First-principles data

Q: What does optB88-vdW//r²SCAN+rVV10 give for the reaction O-H* + HfCl4 → O-HfCl3* + HCl at a full inhibitor layer of butanethiol (bound by BuSH + OH* → C4H9S* + H2O; 3.3 per nm²) on amorphous HfO2 with 6.7 OH/nm² (1.19 nm² cell) (remark: not checked against measurements; from a constrained structure, not a true saddle; one patch of a glass that a learned potential made)?
A: The transition-state energy (relative to the separated reactants) is -0.77 eV, the activation barrier (from the adsorbed state) is 0.72 eV and the shift of the transition-state energy by the inhibitor (inhibited less uninhibited surface, each at its best site) is 0.72 eV.